Computed values

Formula; Space group; Method; Result
tungsten titanium silicide WTiSi; Pmmn, orthorhombic; DFT-r2SCAN; "N(E) within ~0.2 eV of EF 0.492 states/eV per atom; orientationally averaged unscreened plasma frequency 3.382 eV; direction-averaged ρλ 16.88 10⁻¹⁶ Ω m²"
YNi4Al; Cmmm; DFT-HSE06; "N(E) within ~0.2 eV of EF 0.329 states/eV per atom; arithmetic mean of the Voigt and Reuss shear moduli 66.50 GPa; VRH Young's modulus 172.9 GPa; VRH Poisson's ratio 0.300; polycrystalline P-wave velocity 5.761 km s⁻¹; vt (polycrystal) 3.080 km s⁻¹"